Simulation summary

## SnBeSe₂ (space group R3̄m)
PET-OMat-S (machine-learned potential) results
formation energy from the elements: -0.27 eV/atom

## Li₆PBi (space group P6̄m2), -1.5% biaxial strain in the (0001) plane
LDA (VWN) results
remark: doubtful: the gap is so narrow that the bands may be crossed or inverted
computed direct band gap: 1.082 eV

## CrWN2 (space group Pmm2)
r2SCAN results
remark: doubtful
near-Fermi-level density of states (DOS, window half-width ≈ 0.2 eV): 0.623 states/eV per atom
Fermi-surface average of v_F: 3.340 10⁵ m/s

## Na₂AuScF₆ (space group Fm3̄m)
PBE+rVV10L results
CBM effective mass: 0.60 m₀

## CuMnSb (space group I4̄m2)
PBEsol results
average volume per atom: 17.8 A^3/atom

## Ti₆VC₂N₅ (space group R3m)
GFN1-xTB (tight binding) results
average volume per atom: 9.0 A^3/atom

## Zn7S4Se3 (space group R3m), +1.6% biaxial strain in the (0001) plane
r2SCAN results
lattice parameter along the a axis: 3.956 Å
c-axis lattice parameter: 66.16 Å
volumetric mass density: 4.571 g/cc
average distance from each atom to its closest neighbor: 2.372 Å
shortest S–neighbor distance in the first coordination shell: 2.332 Å
distance from sulfur to the furthest atom in its first coordination sphere: 2.389 Å

## hexagonal delafossite ScCuO₂, -2.4% biaxial strain in the (10-10) plane
PBEsol results
computed energy gap: 2.22 eV
experiment: unstrained ScCuO2 (phase not stated): optical gap = 3.3 eV